Simulation summary

Compound & Space group & Theory & Remark & top zone-centre optical mode [1/cm] \\
\hline
tetragonal MgZnO2 & P4/mmm & LDA & without LO-TO splitting & 517 \\